Calculated properties

According to DFT-r2SCAN, Ge1 N2 V4 Zn1 [P-6m2] has a single-crystal elastic constant C11 of 256 GPa, a single-crystal elastic constant C12 of 54.5 GPa, a single-crystal elastic constant C13 of 84.7 GPa, a single-crystal elastic constant C33 of 262 GPa and a single-crystal elastic constant C44 of 104 GPa.